HSE06+D3 run on Lu2Po2Te (#166) finished: atomic volume = 32.3 Å^3/atom